GdNiBi (space group F-43m) was studied in r2SCAN meta-GGA, where its B_0 equals 85 GPa. AmB4Cr (space group Cmmm) was studied in r2SCAN meta-GGA, where its B_0 equals 182 GPa. Cs2CuF6Pd (space group I4/mmm) was studied in r²SCAN+rVV10, where its B_0 equals 58 GPa. Within r2SCAN meta-GGA, CdCeF6 (space group Pmn2_1) is found to have a B_0 of 74 GPa.